Crystal & Space group & System & Method & Nearest-neighbor distance averaged over all atoms [Å] & Shortest Co–X distance (X in the first shell) [Å] & Largest Co–ligand distance in the first coordination shell [Å] \\
\hline
TiTaNbCo$_9$ & Amm2, orthorhombic & +2% strain along [100], no Poisson relaxation & GGA-PBE & 2.542 & 2.521 & 2.602 \\